Task: estimate the GGA-PBEsol result for neutral V(Ru) (next to 1 Ge, 6 Ru and 6 Si) in ordered RuGe0.25Si0.75 (R3, No. 146) (32-atom supercell, referenced to the pure elements).
Answer: formation energy 1.55 eV

Task: estimate the GGA-PBE result for neutral N(i) in Zr3CN2 (P-1, No. 2) (24-atom supercell, referenced to the pure elements).
Answer: formation energy 2.54 eV

Q: What does r2SCAN meta-GGA give for neutral V(Si) (site 3 of 3) in ordered Sn0.25Ge0.125Si0.625 (Cm, No. 8) (32-atom supercell, referenced to the pure elements)?
A: The formation energy is 2.12 eV.

Q: What does GGA-PBE give for neutral V(In) in AuCu3-type YIn3 (in the indium-rich limit, using a cell of 32 atoms) (remark: doubtful)?
A: The formation energy is 0.97 eV.